At the PET-MAD-S 1.6 (machine-learned potential) level, Ti2PtPdGa2 in P-6m2 (at 8 GPa) shows a cell volume per atom of 14.4 A^3/atom.

According to r2SCAN+SOC, HfCuCd in P4/nmm has a cell volume per atom of 18.5 A^3/atom.

According to HSE06, Sr3AlPO3 in P6_3/mmc has a calculated lowest direct bandgap of 1.660 eV.

At the HSE06 level, Li2GaVO4 in I-4 shows a lowest q = 0 optical phonon frequency ν_opt (minus sign if imaginary) of 213.7 cm⁻¹.

According to HSE06, Ag4Ti2SeSTe4 in Cm (remark: doubtful: the cell and its end members may not have kept one structure) has a ΔH_mix relative to Ag2TiSeTe2 (Cmc21) and Ag2TiSTe2 (Cmc21) of 21.19 meV/atom.

According to r2SCAN, In5GaAs6 in P31m has a calculated band gap of 0.19 eV.

According to LDA, rock-salt SrO in Fm-3m (+0.8% biaxial strain in the (001) plane) has a lowest q = 0 optical phonon frequency ν_opt (minus sign if imaginary) of 199.6 cm⁻¹, a mean clamped-ion dielectric constant of 3.865, an isotropically averaged refractive index n(λ → ∞) of 1.966 and a n_e − n_o of 0.002. Experiment gives unstrained SrO (Fm-3m) an electronic permittivity of 3.31 (square of refractive index). Experiment gives unstrained SrO (rock-salt, Fm-3m) a refractive index of 1.87 (at 589 nm).

At the PBEsol level, NbVF6 in I4/mmm shows a cell volume per atom of 15.7 A^3/atom.

According to PBEsol, SrCaCl2Br2 in P-1 (remark: without LO-TO splitting) has a highest-frequency Γ mode without LO–TO splitting of 220 cm⁻¹.

According to r2SCAN, C2GeSi7 in Imm2 has a transverse elastic wave velocity in the polycrystal of 5.313 km s⁻¹ and a Debye temperature derived from elastic moduli of 692.7 K.

At the r2SCAN level, Sr2AuCoSi2 in P-4m2 (remark: not the ground state) shows a cell volume per atom of 23.7 A^3/atom.

According to MACE-MPA-0 (machine-learned potential), In3WTe2 in I4/mmm has an enthalpy of formation of 0.33 eV/atom.